Simulation summary

Q: What does LDA give for a Zr2Ir(101) slab (space group I4/mcm) (8.5 Å thin film) (remark: doubtful: it includes the strain energy of another functional's geometry)?
A: The E_surf is 2.04 J/m2.

Q: What does SevenNet-l3i5 (machine-learned potential) give for a TiAg(110) slab (space group P4/nmm) (8.0 Å thin film)?
A: The E_surf is 1.17 J/m2.

Task: estimate the GGA-PBE result for the (100) facet of hafnium dioxide (HfO2) (space group P42/nmc) (7.2 Å thin film).
Answer: E_surf 0.94 J/m2

Task: estimate the LDA result for a 4H-elemental silver(0001) slab (space group P63/mmc) (16.3 Å thin film) (remark: doubtful: it includes the strain energy of another functional's geometry).
Answer: E_surf 1.18 J/m2
Experiment gives Ag (Fm-3m) a mean surface energy of 1.14 J/m² (crystal-vapor).

Q: What does LDA give for the (001) surface of PbI2 (space group P42/mnm) (7.1 Å film) (remark: doubtful: it includes the strain energy of another functional's geometry)?
A: The E_surf is 0.28 J/m2.

Q: What does MACE-MPA-0 (machine-learned potential) give for a monoclinic cobalt diantimonide(001) slab (space group P21/c) (8.6 Å thin film) (remark: doubtful)?
A: The E_surf is 0.79 J/m2.

Q: What does r²SCAN give for the (0001) facet of geikielite (magnesium metatitanate) (space group R-3) (4.7 Å thin film)?
A: The E_surf is 2.07 J/m2.

Task: estimate the GGA-PBE result for the (10-10) facet of indium(III) phosphide (InP) (space group P63/mmc) (6.7 Å thin film).
Answer: E_surf 0.50 J/m2
When InP (F-43m) is measured, the surface energy is 0.86 J/m² ((110) face, fracture surface energy).

Q: What does PET-OMAD-S (machine-learned potential) give for the (0001) surface of C40 NbSi2 (space group P6422) (6.6 Å film)?
A: The E_surf is 2.13 J/m2.

Task: estimate the GGA-PBEsol result for an In2AlAsSb2(11-20) slab (space group P3m1) (6.7 Å thin film) (remark: doubtful: it includes the strain energy of another functional's geometry).
Answer: E_surf 0.56 J/m2

Task: estimate the GGA-PBEsol result for the (110) facet of zinc(II) selenide (ZnSe) (6.1 Å thin film).
Answer: E_surf 0.44 J/m2
As measured, it has a surface energy of 0.6 J/m² ((110) face, fracture energy, fracture experiments).

Task: estimate the LDA result for a marcasite iron ditelluride(010) slab (12.3 Å thin film) (remark: doubtful).
Answer: E_surf 1.12 J/m2

Q: What does r2SCAN+D3(BJ) give for an InGaPAs(11-20) slab (space group P3m1) (6.2 Å thin film) (remark: doubtful: it includes the strain energy of another functional's geometry)?
A: The E_surf is 0.79 J/m2.

Q: What does GGA-PBE give for the (100) facet of HZO (HfZrO4) (space group Pmmn) (5.4 Å thin film)?
A: The E_surf is 1.70 J/m2.

Task: estimate the SevenNet-0 (machine-learned potential) result for an AuAg(010) slab (space group Pmmn) (6.1 Å thin film).
Answer: E_surf 0.90 J/m2

Q: What does PBE+D4 give for the (11-20) surface of Sr2AgAuBi2 (space group P-6m2) (9.8 Å film) (remark: doubtful: it includes the strain energy of another functional's geometry)?
A: The E_surf is 0.72 J/m2.